DFT results

Within HSE06@PBE, the (11-20) surface of GaAl2P2As (space group P3m1) (7.8 Å film) is found to have a conduction band minimum below the vacuum level of 4.02 eV.

Within GGA-PBE, the (0001) surface of hcp Cu (space group P63/mmc) (6.2 Å film) (remark: doubtful: it includes the strain energy of another functional's geometry) is found to have a γ_surf of 1.34 J/m^2. Experimentally, Cu (Fm-3m) has a mean surface energy of 1.67 J/m² (near melting point).

Within LAK, the (010) surface of marcasite-type FeP2 (space group Pnnm) (14.0 Å film) (remark: doubtful: it includes the strain energy of another functional's geometry) is found to have a γ_surf of 1.51 J/m^2.

Within LDA, a (100)-oriented surface of Zr-Li compound ZrLi (space group P4/nmm) (film 4.5 angstroms in thickness) is found to have an electron work function of 3.46 eV.

Within GGA-PBEsol, the C_N defect (site 1 of 2) in beta-Ge3N4 (on 1 of 16 sublattice sites) (remark: doubtful) is found to have a substitutional energy of 2.92 eV.

Within GGA-PBEsol, MgZn5O6 (magnesium zinc oxide) (space group Cm) (remark: doubtful: it includes the strain energy of another functional's geometry) is found to have a ΔH_f of -1.66 eV atom⁻¹.

the Ag-Au-Bi compound Ag3Au2Bi (space group R32) was studied in PET-OMat-S (machine-learned potential), where its bulk modulus equals 84 GPa.

Within r²SCAN, ordered Zr0.5Ti0.5Se2 (space group P2/m) (remark: doubtful: it includes the strain energy of another functional's geometry) is found to have a ΔH_f of -1.39 eV atom⁻¹.

Within GGA-PBEsol, the neutral v_Cl defect in NaCl-type AgCl (supercell of 32 atoms) is found to have a theoretical widest band gap in the vicinity of the Fermi level of 1.415 eV and a theoretical energy separation between the highest filled and lowest empty states of 0.000 eV. When undoped AgCl (rock-salt, Fm-3m) is measured, the band gap is 3.2 eV (300 K, indirect).

Within GGA-PBEsol, a neutral Zr vacancy (site 1 of 2) in Hf2Zr3N5 (space group C2/m) (30-atom cell) is found to have a N(E) within ~0.4 eV of E_F of 0.257 states/eV per atom.

Within GGA-PBEsol, Ga5P2As2Sb(100) surface (space group Imm2) (film 8.0 angstroms in thickness) is found to have a conduction band minimum below the vacuum level of 4.10 eV.

Mg2Zn5CdO8 (magnesium zinc cadmium oxide) (space group P1) was studied in r²SCAN, where its ΔH_f equals -1.91 eV atom⁻¹.